- Zr₄VC₂N₃ [Imm2, No. 44], neutral missing C atom (site 1 of 2), calculated in a cell of 30 atoms: r2SCAN average displacement of first-nearest-neighbor atoms away from the defect site 0.090 angstrom, largest displacement of a host atom 0.285 angstrom